{"formula": "Y3GaO", "sg": "Cmcm", "xc": "r2SCAN", "shear modulus G [GPa]": 57, "E-modulus [GPa]": 140}
{"formula": "InGeO3", "sg": "P-31m", "xc": "r2SCAN", "tensile strain at maximum stress [%]": 16, "ideal tensile strength along the c axis [GPa]": 12.85}